Computed values

osmium dinitride(121) surface (Pnnm)
functional: r2SCAN
surface energy: 1.82 J/m²

LaSn (Cmcm)
functional: PBE
formation energy: -0.81 eV per atom

scandium oxyhydroxide (Cmc2_1)
functional: r2SCAN, of the electrons alone, at long wavelengths
refractive index: 1.865
birefringence: 0.159

3e15 cm-3 doped 3C-BP of thickness 20 µm
functional: PBE electron-phonon scattering with PBE bands corrected to HSE06, in an energy-diffusion equation
electrons' drift velocity at breakdown: 1.33 10⁷ cm/s

Sr2MnFeO6 (P63/mmc)
functional: r2SCAN+U
formation energy: -2.38 eV per atom

lithium metaaluminate (P4_12_12), ion: Li, by: interstitial, directions: 1
functional: r2SCAN (on a learned potential's structures, which DFT didn't relax again where its forces were small, with any size correction from that potential's own relaxations)
migration barrier for interstitial Li along the easiest path: 0.30 eV

KNi2As2 (I4/mmm), (001) surface, another cut, no spin
functional: r2SCAN
surface energy: 0.58 J/m²

KNaCo2O4 (I-4)
functional: r2SCAN+U
calculated least direct gap: 1.49 eV

SiO2 molecular sieve with the ATO structure at 1.6 bar and 355 K
functional: PBE-D3(BJ)
energy above the quartz form: 8.5 kJ/mol per T

PbThF8 (P2_12_12)
functional: r2SCAN+rVV10
volume: 12.5 Å³ per atom

SrBe2N2 (P-3m1)
functional: r2SCAN
formation energy: -0.94 eV per atom

W2Se2IBr (P-4m2)
functional: r2SCAN with spin-orbit coupling
spin splitting at the valence edge in r2SCAN: 19 meV
Rashba coefficient of the valence edge in r2SCAN: 0.17 eV Å
share of the valence edge's spins on one axis in r2SCAN: 50 %
overall share of the valence edge's spins on one axis in r2SCAN: 50 %
spin splitting at the conduction edge in r2SCAN: 1 meV